{"formula": "Cu", "sg": "Fm-3m", "case": "Pb impurity on the (111) surface, with respect to substitutional Pb on a mid-terrace top-layer Cu site, unreconstructed stepped (332) surface with 11.7 Å wide terraces separated by close-packed, {111}-microfaceted B steps, one Pb every 7.6 Å along the step direction", "xc": "DFT (PBEsol)", "remark": "not checked against measurements; sensitive to the k-mesh", "site energy E_site of an impurity substituting for a host Cu atom in the step-edge row [eV]": -0.37, "site energy for substitution of a top-layer Cu atom at the foot of the step [eV]": 1.32, "site energy of the solute adsorbed at the step, with a bulk reservoir for the extra copper atom [eV]": -0.17, "site energy as a terrace adatom (extra Cu atom referenced to the bulk) [eV]": 0.42}
{"formula": "InP", "sg": "F-43m", "case": "Mn replacing In at the coherent twin interface with (111) twin plane, rotation twin, q = -1, ΔE = E(defect at twin) − E(defect in bulk on the polar fault's lower-energy side)", "xc": "PBEsol on rescaled r2SCAN geometries (VASP)", "remark": "not checked against measurements; a relaxation didn't converge; uncertain by about 0.005 eV from the potential step across the fault", "relative defect energy ΔE at a hexagonal (h) site 1.3 Å from the fault mid-plane towards the anion-polar face [eV]": 0.007, "site energy at 2.1 Å from the fault center toward the cation face (cubic stacking) [eV]": 0.024, "E_site (cubic stacking, 4.7 Å from the fault midplane toward the anion face) [eV]": -0.001}